Simulation summary

distorted cubic TaN(100), bare, inhibitor layer of acetic acid (bound by AcOH → C2H3O2* + ½ H2), 1.54 nm² surface unit cell, packing density 0.6 molecules/nm² / r²SCAN+rVV10 (remark: its electronic state is in doubt; r2SCAN+rVV10's magnetism here may be an artefact) / mean d(O-Ta) of the bonds to the surface: 2.12 angstrom / average Bader partial charge of the largest surface-bound fragment of a molecule: -0.72 e / change in the cell's dipole moment from the uninhibited surface (positive if its positive end points outward): 0.24 e Å